Calculated properties

1. potassium magnesium chloride (P4/mbm, #127), hole carriers: HSE06 with spin–orbit coupling thermopower at 300 K for a doping level of 1e+18 cm⁻³ 655 μV K⁻¹, thermopower at 300 K for a doping level of 1e+19 cm⁻³ 458 μV K⁻¹, thermopower at 300 K for a doping level of 1e+20 cm⁻³ 268 μV K⁻¹, thermopower at 300 K for a doping level of 1e+21 cm⁻³ 106 μV K⁻¹
2. Li2VO2(PO4) (Pna21, #33), negative charge carriers (e⁻): HSE06 with spin–orbit coupling (remark: The electrons are so heavy that they may hop rather than move in bands, which the calculation assumes) thermopower at 300 K for a doping level of 1e+18 cm⁻³ -746 μV K⁻¹, thermopower at 300 K for a doping level of 1e+19 cm⁻³ -547 μV K⁻¹, thermopower at 300 K for a doping level of 1e+20 cm⁻³ -349 μV K⁻¹, thermopower at 300 K for a doping level of 1e+21 cm⁻³ -151 μV K⁻¹
3. potassium triselenide (Cmc21, #36), hole carriers: HSE06 with spin–orbit coupling thermopower at 300 K for a doping level of 1e+18 cm⁻³ 648 μV K⁻¹, thermopower at 300 K for a doping level of 1e+19 cm⁻³ 450 μV K⁻¹, thermopower at 300 K for a doping level of 1e+20 cm⁻³ 254 μV K⁻¹, thermopower at 300 K for a doping level of 1e+21 cm⁻³ 81 μV K⁻¹
4. ordered SnSe0.5S1.5 (Cm, #8), hole carriers: HSE06 with spin–orbit coupling thermopower at 300 K for a doping level of 1e+18 cm⁻³ 613 μV K⁻¹, thermopower at 300 K for a doping level of 1e+19 cm⁻³ 415 μV K⁻¹, thermopower at 300 K for a doping level of 1e+20 cm⁻³ 220 μV K⁻¹, thermopower at 300 K for a doping level of 1e+21 cm⁻³ 61 μV K⁻¹